1. monoclinic hafnia [P2_1/c], defect pair of an indium-on-hafnium substitution and a vacant oxygen site (InHf–VO): HSE06 net spin moment at charge +2 1 μ_B, net spin moment at charge +1 0 μ_B, net spin moment at charge -1 0 μ_B, net spin moment at charge -2 1 μ_B, net spin moment at charge -3 0 μ_B
2. diamond cubic Si [Fd-3m], Al on Si's site next to Al on Si's site: HSE06 net spin moment at charge 0 0 μ_B, net spin moment at charge -1 1 μ_B, net spin moment at charge -2 0 μ_B
3. 4H-silicon carbide [P6_3mc], defect pair of a beryllium-on-silicon substitution and a chlorine-on-carbon substitution (BeSi–ClC): HSE06 net spin moment at charge +1 0 μ_B, net spin moment at charge 0 1 μ_B, net spin moment at charge -1 0 μ_B
4. wurtzite gallium nitride [P6_3mc], defect pair of an aluminum-on-gallium substitution and fluorine in an interstitial position (Al(Ga)–F(i)): HSE06 (remark: Al_Ga–F_i can rearrange into a lower defect) net spin moment at charge +1 0 μ_B, net spin moment at charge -1 0 μ_B
5. monoclinic gallium(III) oxide, defect pair of a beryllium-on-gallium substitution and a germanium-on-gallium substitution (BeGa–GeGa): HSE06 net spin moment at charge +1 1 μ_B, net spin moment at charge 0 0 μ_B
6. α-aluminum oxide [R-3c], defect pair of an yttrium-on-aluminum substitution and a zinc-on-aluminum substitution (YAl–ZnAl): HSE06 (remark: another spin is within 0.1 eV) net spin moment at charge +2 3 μ_B
7. monoclinic ordered Hf0.5Zr0.5O2 [Pc], lanthanum-on-zirconium substitution (LaZr), chemically ordered alloy: HSE06 net spin moment at charge 0 1 μ_B, net spin moment at charge -1 0 μ_B
8. low quartz (silica), defect pair of a hafnium-on-silicon substitution and a vacant oxygen site (HfSi–VO): HSE06 net spin moment at charge 0 0 μ_B, net spin moment at charge -1 1 μ_B
9. zinc-blende GaAs [F-43m], Be on Ga's site next to Cu on Ga's site: HSE06 net spin moment at charge 0 1 μ_B, net spin moment at charge -1 2 μ_B, net spin moment at charge -2 1 μ_B, net spin moment at charge -3 0 μ_B
10. diamond-cubic germanium, defect pair of a vacancy and fluorine in an interstitial position (Va(Ge)–F(i)): HSE06 net spin moment at charge +1 0 μ_B, net spin moment at charge 0 1 μ_B, net spin moment at charge -2 1 μ_B, net spin moment at charge -3 0 μ_B
11. InGaZnO4 [P2/m], vacancy of O next to interstitial H, an ordered alloy: HSE06 (remark: v_O–H_i(+3) may not be converged) net spin moment at charge +3 0 μ_B
12. rock-salt magnesium oxide, defect pair of a fluorine-on-oxygen substitution and a vacant magnesium site (FO–VMg): HSE06 (remark: another spin is within 0.1 eV) net spin moment at charge +2 3 μ_B
13. monoclinic zirconium dioxide [P2_1/c], defect pair of a nitrogen-on-oxygen substitution and a silicon-on-zirconium substitution (NO–SiZr): HSE06 (remark: N_O–Si_Zr(+5) can rearrange into a lower defect; N_O–Si_Zr(+5) may not be converged) net spin moment at charge +5 0 μ_B
14. hexagonal La2O3 [P-3m1], vacancy of La next to interstitial H: HSE06 net spin moment at charge -2 0 μ_B, net spin moment at charge -4 0 μ_B
15. C-type yttria, defect pair of a fluorine-on-oxygen substitution and a germanium-on-yttrium substitution (FO–GeY): HSE06 (remark: some electrons of F_O–Ge_Y(-4) may be the host's own; the host may rearrange around F_O–Ge_Y(-4)) net spin moment at charge -4 0 μ_B